Computed values

Formula & Space group & Case & Functional & Remark & Result \\
\hline
HfSiSe (hafnium silicon selenide) & P4/nmm, no. 129 & -1% (100) biaxial strain & PET-OMat-S (machine-learned potential) & - & lowest optical phonon at the zone centre (negative if imaginary) 88.99 cm⁻¹ \\
Ge3 Pt2 Se5 & R$\bar{3}$m, no. 166 & - & PET-MAD-S 1.6 (machine-learned potential) & - & lowest optical phonon at the zone centre (negative if imaginary) -118.3 cm⁻¹ \\
Pt2AuTe6 & P-31m & - & GGA-PBEsol & - & lowest optical phonon at the zone centre (negative if imaginary) 56.12 cm⁻¹ \\
C$_{6}$H$_{14}$Fe$_{2}$N$_{4}$O$_{4}$Te$_{2}$ & P$\bar{1}$, no. 2 & - & rVV10 & - & lowest optical phonon at the zone centre (negative if imaginary) 35.58 cm⁻¹ \\
Li2CdSnS4 & I-42m & - & GGA-PBEsol & - & lowest optical phonon at the zone centre (negative if imaginary) 70.44 cm⁻¹ \\
C$_{5}$H$_{8}$N$_{4}$O$_{4}$ & Cc, no. 9 & - & rVV10 & - & lowest optical phonon at the zone centre (negative if imaginary) 61.56 cm⁻¹ \\
BaIn6Pb2 & P4/mmm & - & GGA-PBEsol & - & lowest optical phonon at the zone centre (negative if imaginary) 13.31 cm⁻¹ \\
Al2 Bi1 La1 O6 & P4/mmm, no. 123 & - & SevenNet-0 (machine-learned potential) & - & lowest optical phonon at the zone centre (negative if imaginary) -137.8 cm⁻¹ \\
Mg4Pd3Cu & R-3m & - & PET-OMat-S (machine-learned potential) & - & lowest optical phonon at the zone centre (negative if imaginary) 76.53 cm⁻¹ \\
Cr1 Cu3 & Pm$\bar{3}$m, no. 221 & - & PET-OMat-S (machine-learned potential) & not the ground state & lowest optical phonon at the zone centre (negative if imaginary) 149.1 cm⁻¹ \\
NbMo15 & Pm-3m & - & GGA-PBEsol & - & lowest optical phonon at the zone centre (negative if imaginary) 146.5 cm⁻¹ \\
NaCa2GaO4 & I-42m & - & GGA-PBEsol & - & lowest optical phonon at the zone centre (negative if imaginary) 147.4 cm⁻¹; mean electronic relative permittivity 3.316; long-wavelength refractive index (mean over directions) 1.821; birefringence (extraordinary less ordinary index) -0.011 \\
Al2 Au1 Pd6 & Fmmm, no. 69 & - & MACE-MPA-0 (machine-learned potential) & - & lowest optical phonon at the zone centre (negative if imaginary) 48.06 cm⁻¹ \\
RaBi2O6 & P-31m & - & GGA-PBEsol & - & lowest optical phonon at the zone centre (negative if imaginary) 70.07 cm⁻¹ \\
MgCd2ZnSe4 & P-42m & - & r²SCAN & - & lowest optical phonon at the zone centre (negative if imaginary) 42.69 cm⁻¹ \\
RuAu4Cu3 & Pmmm & - & GGA-PBEsol & - & lowest optical phonon at the zone centre (negative if imaginary) -33.21 cm⁻¹ \\
C$_{2}$H$_{7}$N$_{3}$S$_{2}$ & P$\bar{1}$, no. 2 & - & rVV10 & - & lowest optical phonon at the zone centre (negative if imaginary) 61.59 cm⁻¹ \\
Co1 Fe2 Ga4 Ir4 Ni3 Zr2 & Fmm2, no. 42 & - & PET-OMat-S (machine-learned potential) & - & lowest optical phonon at the zone centre (negative if imaginary) 53.27 cm⁻¹ \\
F6 Fe1 In1 & R$\bar{3}$m, no. 166 & - & SevenNet-l3i5 (machine-learned potential) & not the ground state & lowest optical phonon at the zone centre (negative if imaginary) -104.9 cm⁻¹ \\
C$_{8}$H$_{32}$N$_{4}$O$_{16}$P$_{4}$ & I$\bar{4}$, no. 82 & external pressure of 1 GPa & rVV10 & - & lowest optical phonon at the zone centre (negative if imaginary) 51.79 cm⁻¹ \\
Al6 Cu1 Mo2 Ni1 & Amm2, no. 38 & - & PET-OMat-S (machine-learned potential) & - & lowest optical phonon at the zone centre (negative if imaginary) 66.36 cm⁻¹ \\
fluorite-type nickel disilicide & - & +0.75% (001) biaxial strain & SevenNet-l3i5 (machine-learned potential) & - & lowest optical phonon at the zone centre (negative if imaginary) 260.6 cm⁻¹ \\
Cl1 La2 O4 Y1 & P4/mmm, no. 123 & - & SevenNet-l3i5 (machine-learned potential) & - & lowest optical phonon at the zone centre (negative if imaginary) -45.41 cm⁻¹ \\
Ir1 Pd3 & Pm$\bar{3}$m, no. 221 & - & DFT-LDA & - & lowest optical phonon at the zone centre (negative if imaginary) 143.0 cm⁻¹ \\